[r2SCAN+rVV10] RbTcO4 [No. 60], (101) surface: surface energy = 0.23 J/m2
[DFT (r2SCAN)] chalcopyrite CuGaSe2, (110) surface: surface energy = 0.42 J/m2
[DFT (r2SCAN)] SrCa(CO3)2 [No. 148], (10-11) surface: surface energy = 0.61 J/m2
[DFT (r2SCAN)] HgScHf2N2 [No. 194], (20-21) surface: surface energy = 1.73 J/m2